Computed values

At the SevenNet-0 (machine-learned potential) level, Cs2K2ZnBi2 in R-3m, rhombohedral (remark: without LO-TO splitting) shows a top zone-centre optical mode of 215 cm-1.

According to MACE-MPA-0 (machine-learned potential), D022 VAl3 in I4/mmm (+1.6% uniaxial strain along [100]) (remark: without LO-TO splitting) has a top zone-centre optical mode of 325 cm-1.

At the r²SCAN level, CuFeI4 in I-4 (remark: not the ground state; without LO-TO splitting) shows a top zone-centre optical mode of 225 cm-1.

At the PBEsol level, AgCuGa2Se4 in I-42m, tetragonal (remark: without LO-TO splitting) shows a top zone-centre optical mode of 255 cm-1.